{"compound": "ordered Ba0.5Ca0.5O10", "space_group": "I4/mmm, no. 139", "method": "rev-vdW-DF2", "remark": "doubtful: the cell and its end members may not have kept one structure", "alloy formation enthalpy from the P4/mmm parent compounds BaO10 and CaO10 [meV/atom]": -6.619}